low-density amorphous InGaZnO4 (4.75 g/cm³), O atom (neighbours Zn at 1.85 Å (which has 3 O), Ga at 1.90 Å (4 O), In at 2.12 Å (3 O); 2.68 Å from the defect) at an O vacancy (charge 0; the missing O was bonded to 2 In and 1 Zn; nearest metals In at 2.1 Å, In at 2.2 Å, Zn at 2.5 Å, Zn at 2.8 Å and Zn at 3.6 Å), 1 eV broadening, energy scale calibrated to ZnO's measured peak by r2SCAN with half a core hole (remark: such values missed their lab check; a learned potential made the glass) → oxygen K-edge XAS onset (0.25 Mb cross-section threshold) 531.45 eV, center of gravity of the O K-edge absorption from 528 to 548 eV 538.74 eV, O K-edge XANES peak energy (peak 1 of 3) 535.0 eV, photon energy of O K-edge absorption peak 2 of 3 541.1 eV, energy position of peak 3 of 3 in the O K-edge absorption spectrum 547.1 eV